First-principles data

Task: estimate the PET-OMat-S (machine-learned potential) result for La3FeAl2O9 in Cmmm (remark: without LO-TO splitting).
Answer: highest Γ-point phonon frequency 733 cm-1

Task: estimate the r2SCAN result for VWB4 in Pmma.
Answer: bulk elastic modulus 317 GPa

Q: What does rVV10 give for TaCoS5 in Cmcm?
A: The theoretical energy gap is 0.0 eV.

Task: estimate the LAK result for monoclinic niobium(IV) telluride (biaxial ε∥ = -1.5%, (100) plane).
Answer: density of electronic states g(E) within roughly 0.2 eV on either side of the Fermi level 0.395 states/eV per atom

Q: What does GLLB-SC give for Pb2Mg2SSe3 in P4mm (under 6 GPa)?
A: The effective mass of electrons is 0.37 m_0.

Task: estimate the HSE06 result for Rh3Ni3Ru2Al8 in P4/mmm (P4/mmm order with 67% unlike pairs) (remark: doubtful: it includes the strain energy of another functional's geometry).
Answer: total energy minus that of the P4/mmm configuration in which 50% of pairs are unlike 18.31 meV/atom

Task: estimate the WC result for GaAlAsSb in Pmc2_1.
Answer: E_f -0.2 eV per atom

Task: estimate the HSE06 result for ScInS2 in R3m (under 1 GPa).
Answer: mean atomic volume 22 Å^3/atom

As measured, unstrained Mg2SiO4 (forsterite, Pnma) has a band gap of 8.8 eV (298 K, approximate value).
Q: What does rMS-RPBEl give for Mg2SiO4 in P-3m1 (-2.4% biaxial strain in the (0001) plane, other dimensions held)?
A: The theoretical direct gap Eg,dir is 5.407 eV.

Task: estimate the PBEsol result for Co2Pt4AuCu in P4mm (biaxial ε∥ = -1.5%, (110) plane).
Answer: mean atomic volume 14 Å^3/atom

Task: estimate the r2SCAN result for CuAuInAlTe4 in I-4 (biaxial ε∥ = +0.8%, (110) plane).
Answer: strain energy 1.111 meV/atom and direction-averaged in-plane stress σip (positive for tension) 0.732 GPa

Task: estimate the optB88-vdW result for HgTeSe2 in C2/m.
Answer: isotropic shear modulus μ (Hill approximation) 16.69 GPa, VRH-averaged elastic modulus E 43.12 GPa and Poisson's ratio from the Hill-averaged bulk and shear moduli 0.292

Task: estimate the Hartree-Fock result for lithium niobite (LiNbO2) in P6_3/mmc (uniaxial [11-20] strain of -3.6%, laterally clamped).
Answer: theoretical energy gap 8.2 eV

Task: estimate the HLE16 result for gamma-bismuth pyrostannate (remark: doubtful).
Answer: hole conductivity effective mass (directional harmonic mean) 4.708 m_0

Task: estimate the r2SCAN+D3(BJ) result for C12H16CdN2S8 in C2/m.
Answer: E_f -0.1 eV per atom

Task: estimate the GAM result for Zr3S2Te2Se2 in P1 (40% unlike-species pairs, P1 ordering) (remark: doubtful: it includes the strain energy of another functional's geometry).
Answer: E_f -0.8 eV per atom

Task: estimate the PBEsol result for AlAu5P in P4/mmm.
Answer: density of electronic states g(E) within roughly 0.2 eV on either side of the Fermi level 0.342 states/eV per atom

Task: estimate the rev-vdW-DF2 result for LaF2I in R-3m (biaxial ε∥ = +1.5%, (0001) plane).
Answer: mean atomic volume 23 Å^3/atom

Task: estimate the RPA@r2SCAN result for MgHf3N4 in I4/mmm.
Answer: E_f -1.7 eV per atom

Task: estimate the MACE-MPA-0 (machine-learned potential) result for UHg2 in P6/mmm (remark: without LO-TO splitting).
Answer: highest Γ-point phonon frequency 117 cm-1

Q: What does PBEsol give for PtTl2F6 in P-3m1 (uniaxial strain ε = +1.5% along [1-100])?
A: The median photon energy of the optical transitions is 6.844 eV, the strain energy is 0.289 meV/atom and the axial stress under uniaxial loading (tensile positive) is 0.434 GPa.

Task: estimate the HSE06 result for Cu2NiSn in P4/nmm (constrained to the Ag2NiSn lattice) (remark: doubtful: it relaxed to a cell whose proportions differ from the given one's by over 8%).
Answer: density of electronic states g(E) within roughly 0.2 eV on either side of the Fermi level 0.305 states/eV per atom

Task: estimate the r2SCAN result for stannite-type Cu2HgGeS4 (biaxial ε∥ = +1%, (100) plane).
Answer: strain energy 0.982 meV/atom and direction-averaged in-plane stress σip (positive for tension) 0.787 GPa

Task: estimate the LDA result for Hf3NbCN2 in Imm2.
Answer: density of electronic states g(E) within roughly 0.2 eV on either side of the Fermi level 0.444 states/eV per atom

Task: estimate the PBEsol result for Ti2MnFePt2Al2 in P-4m2.
Answer: density of electronic states g(E) within roughly 0.2 eV on either side of the Fermi level 0.270 states/eV per atom, spin polarization P close to the Fermi level 56.48 %, largest on-site spin moment 1.220 μB, MAE (positive for easy axis) -0.053 meV/atom, MCA energy density (+ easy axis, − easy plane) -0.627 MJ/m³ and orbital part of the moment on the most strongly magnetic element -0.012 μB

Task: estimate the r2SCAN result for PdPt4Ni3 in I4/mmm.
Answer: net spin moment 0.6 μ_B/atom

Task: estimate the PBEsol result for FeTi2Ga2 in P4/mbm.
Answer: density of electronic states g(E) within roughly 0.2 eV on either side of the Fermi level 0.619 states/eV per atom, spin polarization P close to the Fermi level 1.31 %, largest on-site spin moment 1.581 μB, MAE (positive for easy axis) 0.005 meV/atom, MCA energy density (+ easy axis, − easy plane) 0.060 MJ/m³ and orbital part of the moment on the most strongly magnetic element 0.046 μB

Task: estimate the PBEsol result for FeZnZr2O6 in R3.
Answer: mean atomic volume 11 Å^3/atom

Q: What does optB88-vdW give for scheelite-type barium tungsten oxide in I4_1/a (+6.75% [001]/[110] shear strain) (remark: doubtful)?
A: The hole conductivity effective mass (directional harmonic mean) is 3.166 m_0.

Q: What does r2SCAN give for KRuO3 in P2_1/c (+1% (001) biaxial strain, out-of-plane dimension fixed)?
A: The direction-averaged in-plane stress σip (positive for tension) is 0.602 GPa.

Task: estimate the r2SCAN result for AgZn5 in Cmmm (-0.75% uniaxial strain along [010]).
Answer: density of electronic states g(E) within roughly 0.2 eV on either side of the Fermi level 0.279 states/eV per atom, strain energy 0.268 meV/atom and axial stress under uniaxial loading (tensile positive) -0.791 GPa

Task: estimate the MN12-SX result for K2MgCl2I2 in I4/mmm (under 1.5 GPa).
Answer: theoretical direct gap Eg,dir 5.022 eV and median photon energy of the optical transitions 9.314 eV